Crystal, Symmetry, Theory, Theoretical band gap [eV]
Ag2HgSe2SnTe2, "C2, no. 5", HSE06+D3, 0.5
La2Ni5B4, C2/m, r²SCAN+rVV10, 0.0